Simulation summary

r2SCAN predicts that orthorhombic Fe₃Ge₈Re (#21) has a magnetization M of 0.40 μ_B/atom.

As measured, Co (Im-3m) has a saturation moment per atom of 1.41 μB (bcc). PBE gives bcc Co a magnetization M of 1.81 μ_B/atom.

Experimentally, MnSe2 (P-3m1) has a saturation moment per atom of 1.3 μB (monolayer, film, approximate, MBE-grown on GaSe-seeded GaAs). PBE+rVV10L predicts that MnSe2 (Fd-3m) (on the lattice of MnS2) has a magnetization M of 0.88 μ_B/atom.

r²SCAN+rVV10 predicts that tetragonal BiNiO₂S (#99) has a magnetization M of 0.28 μ_B/atom.

PBE gives monoclinic CoCuFe₂ (#10) (lattice parameters set to Fe₂CoPd values) a magnetization M of 1.76 μ_B/atom.

r2SCAN predicts that MnFe2Al2O7 (Cc) has a magnetization M of 0.00 μ_B/atom.

rVV10 gives orthorhombic ClOV (#59) a magnetization M of 0.67 μ_B/atom.

r2SCAN predicts that orthorhombic O₃VY (starting from the P21/c structure) has a magnetization M of 0.40 μ_B/atom.

LDA gives Mn2PtPd5 (P4/mmm) (+1.6% biaxial strain in the (110) plane) a magnetization M of 1.06 μ_B/atom.

PBE gives orthorhombic Cr₆Ga₆Zr (#71) a magnetization M of 0.00 μ_B/atom.

In experiments on unstrained Fe3Pt (Cu3Au (L1_2) type, ordered, Pm-3m), the saturation moment per atom is 2.2 μB (extrapolated to 0 K, magnetization). PW91 predicts that tetragonal Fe₃Pt (#123) (lattice parameters set to MnFe₃ values) has a magnetization M of 1.64 μ_B/atom.

r2SCAN gives orthorhombic Nb₃O₈V (#65) (-1.2% uniaxial strain parallel to [001]) a magnetization M of 0.33 μ_B/atom.

r2SCAN predicts that monoclinic CrF₁₀MnZn₂ (#14) has a magnetization M of 0.50 μ_B/atom.

RPBE predicts that rhombohedral Co₄PdPt (#166) has a magnetization M of 1.37 μ_B/atom.

PBEsol predicts that cubic Fe₄NbY (#216) has a magnetization M of 0.97 μ_B/atom.

When PdMnSb (C1b, F-43m) is measured, the saturation moment per atom is 1.32 μB. PBE gives PdMnSb (I-4m2) (remark: not the ground state) a magnetization M of 0.00 μ_B/atom.